Compound; Symmetry; System; Theory; Remark; Result
HfZrB4; Pmmm; 1 + 1 superlattice; BEEF-vdW; -; density of states within about 0.4 eV of the Fermi energy 0.100 states/eV per atom
Pd-Cu-Zn compound Pd3CuZn2; P4/mmm, #123; -; r²SCAN+rVV10; -; density of states within about 0.4 eV of the Fermi energy 0.262 states/eV per atom
BaNbP2O8; C2/m; +1.5% uniaxial strain along [100]; DFT (PBEsol); doubtful: a missing or small moment may come from starting with too little spin, or none; density of states within about 0.4 eV of the Fermi energy 0.521 states/eV per atom
Ca-Ir-Rh-Ag compound Ca4Ir3RhAg2; Cm, #8; -; r2SCAN meta-GGA; -; "density of states within about 0.4 eV of the Fermi energy 0.566 states/eV per atom; highest phonon frequency at q = 0 for the cell used in the calculation 237.7 cm-1; energy of mixing ΔE_mix (reference states: Ca2Rh2Ag and Ca2Ir2Ag, both in space group Immm) 8.179 meV/atom"
Co2ZrSi2; Fmmm; -; SCAN; -; density of states within about 0.4 eV of the Fermi energy 0.472 states/eV per atom
tantalum molybdenum carbide (TaMoC2); P-6, #174; -; HSE06 hybrid DFT; -; density of states within about 0.4 eV of the Fermi energy 0.284 states/eV per atom
Y2IrAuC; P4/mmm; -; DFT (PBEsol); -; density of states within about 0.4 eV of the Fermi energy 0.366 states/eV per atom
Ge5P6Pb; Cm, #8; -; rVV10; -; "density of states within about 0.4 eV of the Fermi energy 0.128 states/eV per atom; GH 23.69 GPa; VRH-averaged elastic modulus E 59.53 GPa; νH 0.256"
yttrium telluride (YTe2); P4/nmm, #129; -; HSE06 hybrid DFT; doubtful; density of states within about 0.4 eV of the Fermi energy 0.140 states/eV per atom
Ti-Cu-Ag-Zn compound Ti8CuAgZn2; I4/mmm, #139; -; TM; -; density of states within about 0.4 eV of the Fermi energy 0.800 states/eV per atom
Hf2S4Se4TaV; C2/m, #12; -; DFT-LDA; -; "density of states within about 0.4 eV of the Fermi energy 0.418 states/eV per atom; near-EF spin polarization 52.71 %; max. atomic spin moment ms 1.647 μB"
ordered Hf0.25Ti0.75TaGe; I4mm, #107; -; r2SCAN meta-GGA; -; "density of states within about 0.4 eV of the Fermi energy 0.519 states/eV per atom; highest phonon frequency at q = 0 for the cell used in the calculation 264.2 cm-1; energy of mixing ΔE_mix (reference states: HfTaGe and TiTaGe, both in space group P4/nmm) 8.715 meV/atom"
Cu2SSe3SnZn; Cm, #8; -; r2SCAN meta-GGA; -; "density of states within about 0.4 eV of the Fermi energy 0.177 states/eV per atom; highest phonon frequency at q = 0 for the cell used in the calculation 298.0 cm-1; energy of mixing ΔE_mix (reference states: Cu2ZnSnS4 and Cu2ZnSnSe4, both in space group P-42m) 4.381 meV/atom"
W3S8O; Cmmm; at 6 GPa; GFN1-xTB (tight binding); -; density of states within about 0.4 eV of the Fermi energy 0.417 states/eV per atom
TaNbN2; Amm2; -; r²SCAN+rVV10; -; "density of states within about 0.4 eV of the Fermi energy 0.179 states/eV per atom; energy of mixing ΔE_mix (reference states: NbN and TaN, both in space group P63/mmc) -6.349 meV/atom"
ordered Ga1.5Al0.5Se0.5Te0.5S2; Cm, #8; -; DFT (PBEsol); -; "density of states within about 0.4 eV of the Fermi energy 0.098 states/eV per atom; energy of mixing ΔE_mix (reference states: Ga3AlSeTe5 and Ga3AlSeS5, both in space group Cm) 31.84 meV/atom"
Nb5W3; R32; -; revTPSS; -; "density of states within about 0.4 eV of the Fermi energy 1.056 states/eV per atom; ΔH_mix from the Pm-3n end members W and Nb 81.93 meV/atom"
1T-NbSe2; -; -; GFN1-xTB (tight binding); -; density of states within about 0.4 eV of the Fermi energy 1.040 states/eV per atom
Al3AsInN2P; Cm, #8; -; HSE06 hybrid DFT; -; "density of states within about 0.4 eV of the Fermi energy 0.076 states/eV per atom; energy of mixing ΔE_mix (reference states: In4N2PAs and Al4N2PAs, both in space group Cm) 92.52 meV/atom"
AsGa6N2P2Sb; P1, #1; -; vdW-DF3-opt2; -; density of states within about 0.4 eV of the Fermi energy 0.066 states/eV per atom
Pt-Ni-Au compound Pt8NiAu; P4/m, #83; -; HISS; -; "density of states within about 0.4 eV of the Fermi energy 0.445 states/eV per atom; near-EF spin polarization -43.96 %; max. atomic spin moment ms 0.968 μB"
Mo-Ir-Ni compound Mo2IrNi; Pmmm, #47; -; r²SCAN+rVV10; -; density of states within about 0.4 eV of the Fermi energy 0.718 states/eV per atom
Ag3GaIn2Pd3Pt3; Cmm2, #35; -; DFT (PBEsol); -; "density of states within about 0.4 eV of the Fermi energy 0.292 states/eV per atom; GH 47.20 GPa; VRH-averaged elastic modulus E 129.2 GPa; highest phonon frequency at q = 0 for the cell used in the calculation 201.7 cm-1; energy of mixing ΔE_mix (reference states: PtPdAgGa and PtPdAgIn, both in space group P4mm) 20.17 meV/atom; νH 0.369"
Cs2ZnCl4F; P4/mmm; -; DFT (PBEsol); -; "density of states within about 0.4 eV of the Fermi energy 1.453 states/eV per atom; elastic modulus C11 7.87 GPa; elastic modulus C12 15.38 GPa; elastic modulus C13 16.29 GPa; elastic modulus C33 33.98 GPa; elastic modulus C44 15.74 GPa"